Calculated properties

Sc4Ni3Au (R-3m) | DFT (r2SCAN) (remark: metallic, and in good metals electrons carry most of the heat) | ratio of bulk to shear moduli (K/G): 2.77 | P-wave velocity VP: 4.95 km/s | transverse elastic wave velocity vt: 2.44 km/s | mean acoustic wave velocity: 2.74 km/s | Debye characteristic temperature: 320 K | amorphous limit of the lattice thermal conductivity: 0.84 W m-1 K-1
SmZn12 (I4/mmm) | DFT (r2SCAN) | reflectance (λ = 450 nm): 71 % | reflectance (λ = 550 nm): 66 % | reflectance (λ = 633 nm): 60 % | reflectance (λ = 650 nm): 60 %
Ca2PZn (Amm2, orthorhombic) | DFT (r2SCAN) | calcium 3d density of states at the Fermi energy per eV per calcium atom: 0.26 | zinc 3d density of states at the Fermi energy per eV per zinc atom: 0.004 | phosphorus 3p density of states at the Fermi energy per eV per phosphorus atom: 0.032
Br8NaNpPb2 (P2/m, monoclinic) | r2SCAN+U | electric field gradient (EFG) Vzz at sodium nuclei: 0.142 ×10²¹ V/m² | asymmetry parameter η of the Na EFG tensor: 0.98 | magnitude of CQ(Na): 0.358 MHz | position of the highest-frequency peak in the sodium NQR spectrum: 0.205 MHz | electric field gradient (EFG) Vzz at lead nuclei: -6.08 ×10²¹ V/m² | asymmetry parameter η of the Pb EFG tensor: 0.92
P3Pd4Y2 (I-4m2, tetragonal) | DFT (r2SCAN) | Y 4d electron count per atom (filled states): 2.0 | EF-referenced center of mass of the occupied Y 4d partial DOS: -3.18 eV | Pd 4d electron count per atom (filled states): 9.2 | EF-referenced center of mass of the occupied Pd 4d partial DOS: -3.99 eV | P 3p electron count per atom (filled states): 3.8 | EF-referenced center of mass of the occupied P 3p partial DOS: -4.55 eV
Ca2HfRuO6 (P21/c) | DFT (r2SCAN) | E_form: -2.84 eV per atom
BiCInY4 (Cmcm, orthorhombic) | DFT (r2SCAN) | plasma frequency: 1.13 eV | root-mean-square Fermi velocity: 3.48 ×10⁵ m/s | bulk resistivity × electron mean free path: 143 ×10⁻¹⁶ Ω m² | lowest Drude plasma frequency: 0.97 eV | largest intraband plasma frequency: 1.38 eV | ρλ product along the best axis: 111 ×10⁻¹⁶ Ω m²
Rb2PbZnO4 (I-4) | DFT (r2SCAN) | hull distance: 30 meV atom⁻¹ | cohesive energy Ec: 3.53 eV per atom | mass per unit volume: 5.73 g cm⁻³ | formation enthalpy with spin-orbit coupling: -1.368 eV per atom